When the initial uptake of (benzene)(1,3-cyclohexadiene)ruthenium after the inhibitor acetic acid (100 Pa; a layer with a one-molecule gap in each cell wherever it stays) on bare TiN(100) versus amorphous SiO2 with 4.1 OH per nm² (precursor at 10 Pa) is calculated with transition-state theory on optB88-vdW//r2SCAN+rVV10 (no better than guessing on published processes) (remark: r2SCAN+rVV10 missed its lab check on sticking probabilities; first steps on ideal surfaces, not a film's selectivity; one patch of a glass that a learned potential made; the limits are for a further step that takes 1 s or no time; the slab has a lower form; this approach missed its lab check on selectivity; uptake on SiO2 is rough; uptake on TiN(100) is rough), the lower bound of log10 of the TiN(100)-to-SiO2 uptake-rate ratio at 150 °C is 6.7 and the upper limit of log10 of the uptake rate on TiN(100) over that on SiO2 at 150 °C is 18.8.